We ran RPBE + transition-state theory with r²SCAN vibrations on MoSi2 in I4/mmm (0.2 at.% excess Mo) (remark: the same calculation in r2SCAN missed its lab check on diffusion in compounds; may not be converged with the cell's size; a lower path may exist) and found that its activation energy for net-transport (non-tracer) diffusion of Si along the c axis at 300 °C is 1.94 eV, its log₁₀ of the c-axis Si diffusivity for net mass transport (not the tracer diffusivity) in cm²/s at 100 °C is -28.1, its log₁₀ of the c-axis Si diffusivity for net mass transport (not the tracer diffusivity) in cm²/s at 300 °C is -19.0 and its log₁₀ of the c-axis Si diffusivity for net mass transport (not the tracer diffusivity) in cm²/s at 400 °C is -16.5.